{"compound": "Ag1 Al1 Mg2 Se4", "space_group": "I-42m, tetragonal", "system": "selenium-site fluorine (FSe)", "method": "HSE06 hybrid DFT", "E(-1/+1) - E_VBM [eV]": 2.14, "E_CBM - E(-1/+1) [eV]": 0.77}
{"compound": "Ga4 S7 Sn1", "space_group": "Pc, monoclinic", "system": "gallium-site magnesium (MgGa), site at 0.5 0.07 0.0, multiplicity 2, Wyckoff letter a", "method": "HSE06 hybrid DFT", "E(0/+1) - E_VBM [eV]": 0.64, "E_CBM - E(0/+1) [eV]": 2.60, "E(-1/0) - E_VBM [eV]": 0.66, "E_CBM - E(-1/0) [eV]": 2.58}
{"compound": "Hg2 P2 Se6", "space_group": "C2/c, monoclinic", "system": "hydrogen interstitial (H_i)", "method": "HSE06 hybrid DFT", "E(-1/+1) - E_VBM [eV]": 1.40, "E_CBM - E(-1/+1) [eV]": 0.50}
{"compound": "As4 Si1 Sn1 Zn2", "space_group": "I-4, tetragonal", "system": "zinc-site lithium (LiZn), crystallographic site 2c, frac. coords. [0, 0.5, 0.25]", "method": "r2SCAN with HSE06 band edges", "E(-1/0) - E_VBM [eV]": 0.02, "E_CBM - E(-1/0) [eV]": 1.34}
{"compound": "Cd3 Te4 Zn1", "space_group": "P-43m, cubic", "system": "tellurium-on-zinc antisite defect (TeZn)", "method": "r2SCAN+rVV10 with HSE06 band edges", "E(+1/+2) - E_VBM [eV]": 0.15, "E_CBM - E(+1/+2) [eV]": 1.56, "E(0/+1) - E_VBM [eV]": 0.43, "E_CBM - E(0/+1) [eV]": 1.28, "E(-1/0) - E_VBM [eV]": 1.29, "E_CBM - E(-1/0) [eV]": 0.42}
{"compound": "InGaZnO4", "space_group": "P2/m", "system": "N on O's site, an ordered alloy", "method": "PBE0", "remark": "N_O(+5) may not be converged; N_O(+4) may not be converged", "E(+4/+5) - E_VBM [eV]": 0.57}
{"compound": "brannerite-type ZnV2O6", "space_group": "C2/m, monoclinic", "system": "vanadium interstitial", "method": "HSE06 hybrid DFT", "remark": "further charges may be stable", "E(+4/+5) - E_VBM [eV]": 1.45, "E_CBM - E(+4/+5) [eV]": 2.54, "E(+2/+4) - E_VBM [eV]": 1.77, "E_CBM - E(+2/+4) [eV]": 2.22, "E(+1/+2) - E_VBM [eV]": 3.31, "E_CBM - E(+1/+2) [eV]": 0.67}
{"compound": "LaCuOS", "space_group": "P4/nmm", "system": "S vacancy", "method": "HSE06 hybrid DFT", "remark": "further charges may be stable", "E(0/+2) - E_VBM [eV]": 0.70, "E_CBM - E(0/+2) [eV]": 2.19, "E(-2/0) - E_VBM [eV]": 2.60, "E_CBM - E(-2/0) [eV]": 0.30}
{"compound": "Al1 Ca3 P3", "space_group": "Pnma, orthorhombic", "system": "phosphorus interstitial (P_i)", "method": "HSE06 hybrid DFT", "remark": "further charges may be stable", "E(+2/+3) - E_VBM [eV]": 0.32, "E_CBM - E(+2/+3) [eV]": 1.24, "E(+1/+2) - E_VBM [eV]": 0.35, "E_CBM - E(+1/+2) [eV]": 1.21, "E(0/+1) - E_VBM [eV]": 0.82, "E_CBM - E(0/+1) [eV]": 0.74}
{"compound": "kesterite Cu2ZnSnS4", "system": "zinc-site aluminum (AlZn)", "method": "HSE06 hybrid DFT", "E(0/+1) - E_VBM [eV]": 1.29, "E_CBM - E(0/+1) [eV]": 0.02}
{"compound": "Cu2 Na2 S4 Zr1", "space_group": "C2/m, monoclinic", "system": "missing sulfur atom (VS), Wyckoff site 4i, x = 0.2, y = 0, z = 0.2", "method": "DD-RSH-CAM", "remark": "further charges may be stable", "E(0/+2) - E_VBM [eV]": 0.98, "E_CBM - E(0/+2) [eV]": 0.14}
{"compound": "MgBeO2", "space_group": "Pna21", "system": "Al on Mg's site", "method": "r2SCAN with HSE06 band edges", "E(0/+1) - E_VBM [eV]": 6.43, "E_CBM - E(0/+1) [eV]": 0.12}
{"compound": "Lu2 O5 Si1", "space_group": "P21/c, monoclinic", "system": "lutetium-site magnesium (MgLu), 4e (0.03, 0.12, 0.23)", "method": "DD-RSH-CAM", "remark": "further charges may be stable", "E(0/+1) - E_VBM [eV]": 1.52, "E_CBM - E(0/+1) [eV]": 6.48, "E(-1/0) - E_VBM [eV]": 1.79, "E_CBM - E(-1/0) [eV]": 6.21}
{"compound": "Ba5 S1 Se4", "space_group": "Immm, orthorhombic", "system": "barium interstitial (Ba_i)", "method": "r2SCAN+rVV10 with HSE06 band edges", "remark": "further charges may be stable", "E(+1/+2) - E_VBM [eV]": 2.61, "E_CBM - E(+1/+2) [eV]": 0.23, "E(0/+1) - E_VBM [eV]": 2.82, "E_CBM - E(0/+1) [eV]": 0.02}
{"compound": "rhombohedral Al4C3", "space_group": "R-3m, rhombohedral", "system": "aluminum-site titanium (TiAl), crystallographic site 6c, frac. coords. [0, 0, 0.13]", "method": "r2SCAN with HSE06 band edges", "remark": "further charges may be stable", "E(0/+1) - E_VBM [eV]": 2.04, "E_CBM - E(0/+1) [eV]": 0.12}
{"compound": "pyrite-type GeN2", "space_group": "Pa-3, cubic", "system": "nitrogen-site silicon (SiN)", "method": "HSE06 hybrid DFT", "E(+1/+2) - E_VBM [eV]": 0.09, "E_CBM - E(+1/+2) [eV]": 3.76, "E(0/+1) - E_VBM [eV]": 0.66, "E_CBM - E(0/+1) [eV]": 3.20, "E(-1/0) - E_VBM [eV]": 0.93, "E_CBM - E(-1/0) [eV]": 2.93}
{"compound": "Sr3AlSb3", "space_group": "Cmce", "system": "Al vacancy", "method": "r2SCAN+rVV10 with HSE06 band edges", "remark": "further charges may be stable", "E(-1/+1) - E_VBM [eV]": 0.12, "E_CBM - E(-1/+1) [eV]": 0.91, "E(-2/-1) - E_VBM [eV]": 0.42, "E_CBM - E(-2/-1) [eV]": 0.61, "E(-3/-2) - E_VBM [eV]": 0.64, "E_CBM - E(-3/-2) [eV]": 0.39}
{"compound": "2H-CuAlO2", "space_group": "P63/mmc", "system": "interstitial H", "method": "DD-RSH-CAM", "E(0/+1) - E_VBM [eV]": 0.81, "E_CBM - E(0/+1) [eV]": 3.54, "E(-1/0) - E_VBM [eV]": 3.18, "E_CBM - E(-1/0) [eV]": 1.17}
{"compound": "cubic diamond (C)", "system": "monovacancy (VC)", "method": "HSE06 hybrid DFT", "E(+1/+2) - E_VBM [eV]": 0.28, "E_CBM - E(+1/+2) [eV]": 5.02, "E(0/+1) - E_VBM [eV]": 0.75, "E_CBM - E(0/+1) [eV]": 4.55, "E(-1/0) - E_VBM [eV]": 2.24, "E_CBM - E(-1/0) [eV]": 3.06}
{"compound": "Hf2 N2 S1", "space_group": "Immm, orthorhombic", "system": "hafnium-site dysprosium (DyHf)", "method": "r2SCAN with HSE06 band edges", "remark": "4f levels left out", "E(-1/0) - E_VBM [eV]": 0.01, "E_CBM - E(-1/0) [eV]": 3.19}
{"compound": "Bi4 Cu3 La3", "space_group": "I-43d, cubic", "system": "copper interstitial (Cu_i)", "method": "DD-RSH-CAM", "E(0/+1) - E_VBM [eV]": 0.30, "E_CBM - E(0/+1) [eV]": 0.00}
{"compound": "S2 Sb1", "space_group": "C2/m, monoclinic", "system": "missing antimony atom (VSb)", "method": "r2SCAN+rVV10 with HSE06 band edges", "remark": "further charges may be stable", "E(-1/0) - E_VBM [eV]": 0.16, "E_CBM - E(-1/0) [eV]": 1.19}
{"compound": "MgO", "space_group": "Fm-3m", "system": "interstitial C", "method": "DD-RSH-CAM", "E(0/+1) - E_VBM [eV]": 4.12, "E_CBM - E(0/+1) [eV]": 4.45, "E(-1/0) - E_VBM [eV]": 6.74, "E_CBM - E(-1/0) [eV]": 1.82, "E(-2/-1) - E_VBM [eV]": 7.15, "E_CBM - E(-2/-1) [eV]": 1.41}
{"compound": "HP2-SiS2", "system": "silicon interstitial (Si_i)", "method": "r2SCAN with HSE06 band edges", "E(+2/+4) - E_VBM [eV]": 0.15, "E_CBM - E(+2/+4) [eV]": 3.71, "E(0/+2) - E_VBM [eV]": 1.77, "E_CBM - E(0/+2) [eV]": 2.09, "E(-1/0) - E_VBM [eV]": 2.94, "E_CBM - E(-1/0) [eV]": 0.92}
{"compound": "Hf1 O4 Zr1", "space_group": "Pc, monoclinic", "system": "tantalum–vacancy defect pair (TaHf–VO), modeled as an ordered alloy", "method": "r2SCAN meta-GGA", "remark": "some electrons of Ta_Hf–v_O(-5) may be the host's own; Ta_Hf–v_O(-5) may not be converged", "E(-5/-3) - E_VBM [eV]": 4.70}
{"compound": "Hg3 Mg1 Te4", "space_group": "P-43m, cubic", "system": "magnesium-site lithium (LiMg)", "method": "DD-RSH-CAM", "remark": "further charges may be stable", "E(-1/+1) - E_VBM [eV]": 0.04, "E_CBM - E(-1/+1) [eV]": 0.98}
{"compound": "Cu2MgSiS4", "space_group": "I-42m", "system": "F on S's site", "method": "HSE06 hybrid DFT", "E(-1/+1) - E_VBM [eV]": 1.73, "E_CBM - E(-1/+1) [eV]": 1.25}
{"compound": "MgSn2O5", "space_group": "Cmcm", "system": "Sn vacancy", "method": "HSE06 hybrid DFT", "E(0/+1) - E_VBM [eV]": 1.37, "E_CBM - E(0/+1) [eV]": 2.23, "E(-1/0) - E_VBM [eV]": 2.31, "E_CBM - E(-1/0) [eV]": 1.29, "E(-2/-1) - E_VBM [eV]": 2.59, "E_CBM - E(-2/-1) [eV]": 1.01}
{"compound": "SrCaSi", "space_group": "Pnma", "system": "Li on Ca's site", "method": "HSE06 hybrid DFT", "E(-1/0) - E_VBM [eV]": 0.01, "E_CBM - E(-1/0) [eV]": 0.84}
{"compound": "Cu2CdGeTeS3", "space_group": "Cm", "system": "Fe on Cu's site", "method": "HSE06 hybrid DFT", "E(0/+1) - E_VBM [eV]": 1.15, "E_CBM - E(0/+1) [eV]": 0.05}
{"compound": "rock-salt PbTe", "system": "lead-site lithium (LiPb)", "method": "r2SCAN+rVV10 with HSE06 band edges", "E(-1/0) - E_VBM [eV]": 0.00, "E_CBM - E(-1/0) [eV]": 1.15}
{"compound": "cristobalite-like BPO4", "system": "oxygen-site carbon (CO)", "method": "HSE06 hybrid DFT", "E(-2/-1) - E_VBM [eV]": 7.37, "E_CBM - E(-2/-1) [eV]": 2.15}